Task: estimate the hybrid DFT (HSE06) result for a (100)-oriented ordered Zr0.5Ti0.5Si2 surface (space group Pmma, No. 51) (10.8 Å film).
Answer: workfunction 4.4 eV

Task: estimate the r2SCAN+SOC result for a neutral rhodium vacancy (site 3 of 3) in Mo-Ir-Rh compound Mo2IrRh5 (space group Amm2, No. 38) (32-atom cell).
Answer: electronic DOS in a window of about ±0.4 eV centered on the Fermi energy 0.752 states/eV per atom

Q: What does DFT (PBEsol) give for a (100)-oriented ordered In0.4Al0.6Sb surface (space group I-4m2, No. 119) (6.7 Å film)?
A: The γ_surf is 0.6 J m-2.

Q: What does hybrid DFT (HSE06) give for Ga substituting for Ge in MgPt7Ge2Bi2 (space group Fmmm) (1 in 4)?
A: The substitutional energy is 0.2 eV.

Task: estimate the DFT (PBEsol) result for ordered Mg0.25Hg0.25Zn0.25Cd0.25S (space group Cm, No. 8) (remark: doubtful).
Answer: ε(0) 11

Q: What does DFT (PBEsol) give for a (010) slab of silver cadmium gallium selenide (AgCd2GaSe4) (space group Cm, No. 8) (6.3 Å film)?
A: The EA is 4.2 eV.

Q: What does rVV10 give for a 2D sheet of Mo3S5Te (space group Cm, No. 8) (2 layers)?
A: The cleaving energy is 0.5 J m-2.

Task: estimate the B1WC result for bromine substituting for iodine (site 3 of 3) in GaI2 (gallium diiodide) (space group Cm, No. 8) (1 in 16).
Answer: calculated max. energy gap near EF 3.196 eV and calculated energy gap between occupied and unoccupied states 3.196 eV

Task: estimate the DFT (PBEsol) result for the (010) surface of Cd4HgS4Se (space group Imm2) (6.3 Å film).
Answer: EA 4.3 eV

Task: estimate the hybrid DFT (HSE06) result for a (11-20) slab of magnesium lead sulfide (MgPbS2) (space group R-3m, No. 166) (7.8 Å film).
Answer: EA 2.8 eV

Task: estimate the hybrid DFT (HSE06) result for Cs3SbTe3 (space group R3m, No. 160).
Answer: lattice parameter a 12.38 angstrom, c-axis length 7.801 angstrom, volumetric mass density 4.346 g/cc, average nearest-neighbor distance ⟨dNN⟩ 3.225 angstrom and average distance d_avg from Sb to the 3 nearest atoms 2.774 angstrom

Task: estimate the MS-PBEl result for a (100) slab of Y-Pd compound Y3Pd2 (space group P4/mbm, No. 127) (11.5 Å film).
Answer: workfunction 3.2 eV